HSE06 predicts that a (110)-oriented surface of Zr2TaFe in P4mm (film 8.8 angstroms in thickness) (remark: doubtful: it includes the strain energy of another functional's geometry) has a γ_surf of 1.8 J/m^2.
LDA predicts that a (11-20)-oriented surface of Ga4BP4Sb in R3m (film 5.7 angstroms in thickness) (remark: doubtful: it includes the strain energy of another functional's geometry) has a γ_surf of 0.6 J/m^2.
BEEF-vdW gives a (110)-oriented surface of TiMnRhGe in F-43m (film 12.6 angstroms in thickness) (remark: doubtful: it includes the strain energy of another functional's geometry) a γ_surf of 1.9 J/m^2.
optB88-vdW predicts that a (100)-oriented surface of Nb2IrSi2 in P4/mbm (film 9.2 angstroms in thickness) (remark: doubtful: it includes the strain energy of another functional's geometry) has a γ_surf of 2.4 J/m^2.
r²SCAN+D3(BJ)-ATM predicts that the (010) surface of Ga2AlAsSe3 in Cm (5.8 Å film) (remark: doubtful: the cell's symmetry or starting geometry may have kept it from a lower structure) has a γ_surf of 0.7 J/m^2.
r²SCAN predicts that a (11-20)-oriented surface of CuZnAs in P63mc (film 6.2 angstroms in thickness) has a γ_surf of 0.7 J/m^2.
r²SCAN+rVV10 predicts that a (100)-oriented surface of NiAsO4 in I41md (film 9.3 angstroms in thickness) has a γ_surf of 1.0 J/m^2.
HSEsol predicts that the (100) surface of Mn3Co4Ga in I4/mmm (9.9 Å film) (remark: doubtful: it includes the strain energy of another functional's geometry) has a γ_surf of 1.5 J/m^2.
SevenNet-l3i5 (machine-learned potential) gives a (110)-oriented surface of Mn5Fe2Ni3 in P4/mmm (film 4.0 angstroms in thickness) a γ_surf of 1.5 J/m^2.
PET-MAD-S 1.6 (machine-learned potential) gives a (010)-oriented surface of Rb3LuF6 in C2/m (film 13.1 angstroms in thickness) a γ_surf of 0.3 J/m^2.
HSE06 predicts that a (010)-oriented surface of CaPd2Sn in Pmmn (film 10.2 angstroms in thickness) (remark: doubtful: it includes the strain energy of another functional's geometry) has a γ_surf of 1.0 J/m^2.
PBEsol gives a (010)-oriented surface of Au2Ag6Sb in Immm (film 8.7 angstroms in thickness) a γ_surf of 1.0 J/m^2.
BEEF-vdW gives a (110)-oriented surface of ZrTi2C3 in I4/mmm (film 8.9 angstroms in thickness) (remark: doubtful: it includes the strain energy of another functional's geometry) a γ_surf of 1.6 J/m^2.
HSE06 predicts that the (0001) surface of Pd3AuBi2Sb6 in R-3 (7.4 Å film) (remark: doubtful: it includes the strain energy of another functional's geometry) has a γ_surf of 0.7 J/m^2.
PBEsol predicts that the (100) surface of HfZrN2O in I4mm (8.0 Å film) has a γ_surf of 1.2 J/m^2.
r²SCAN predicts that a (101)-oriented surface of Fe8Si in I4/mmm (film 6.2 angstroms in thickness) (remark: doubtful: this method may have relaxed the cell to another structure than the given one) has a γ_surf of 2.6 J/m^2.
PBEsol gives a (11-20)-oriented surface of La2CuZnSi2 in P-6m2 (film 8.3 angstroms in thickness) a γ_surf of 1.4 J/m^2.
PBEsol gives a (110)-oriented surface of Ti3GeC in Cmcm (film 12.1 angstroms in thickness) a γ_surf of 2.7 J/m^2.
r²SCAN gives the (010) surface of In4GaPAs4 in Cm (4.2 Å film) a γ_surf of 0.5 J/m^2.
MACE-MPA-0 (machine-learned potential) gives a (100)-oriented surface of Th2NBiO in I-4m2 (film 4.1 angstroms in thickness) a γ_surf of 0.9 J/m^2.
SevenNet-l3i5 (machine-learned potential) predicts that the (001) surface of TiPt2Zn2 in C2/m (13.3 Å film) has a γ_surf of 1.3 J/m^2.
r²SCAN gives the (001) surface of BaAuGe2 in Cmcm (4.5 Å film) a γ_surf of 0.7 J/m^2.
HSE06 gives the (110) surface of HfRhCuZn in F-43m (6.6 Å film) (remark: doubtful: it includes the strain energy of another functional's geometry) a γ_surf of 1.6 J/m^2.
LDA gives a (11-20)-oriented surface of BeZn2SeTe2 in P3m1 (film 10.2 angstroms in thickness) (remark: doubtful: it includes the strain energy of another functional's geometry) a γ_surf of 0.5 J/m^2.
PET-MAD-S 1.6 (machine-learned potential) gives a (110)-oriented surface of YMoN3 in P21/m (film 11.9 angstroms in thickness) a γ_surf of 1.0 J/m^2.
r²SCAN predicts that a (010)-oriented surface of Mg5Rh6Te in Cmmm (film 19.7 angstroms in thickness) has a γ_surf of 1.8 J/m^2.
r²SCAN predicts that a (110)-oriented surface of PbCO2Cl in C2/m (film 12.4 angstroms in thickness) has a γ_surf of 0.2 J/m^2.
OFR2 predicts that a (100)-oriented surface of BaZn2AlGe in I4mm (film 13.3 angstroms in thickness) (remark: doubtful: it includes the strain energy of another functional's geometry) has a γ_surf of 0.9 J/m^2.
PET-OMAD-S (machine-learned potential) gives a (100)-oriented surface of NbIr2Cu in I4/mmm (film 3.9 angstroms in thickness) a γ_surf of 2.9 J/m^2.
PET-MAD-S 1.6 (machine-learned potential) predicts that a (10-10)-oriented surface of Nb2V3Al in P63/mmc (film 12.7 angstroms in thickness) has a γ_surf of 2.6 J/m^2.
SevenNet-l3i5 (machine-learned potential) predicts that the (110) surface of ScPd2Ga in Fm-3m (15.6 Å film) has a γ_surf of 0.9 J/m^2.
PBEsol predicts that a (110)-oriented surface of LaPSe in Pnma (film 10.3 angstroms in thickness) has a γ_surf of 0.8 J/m^2.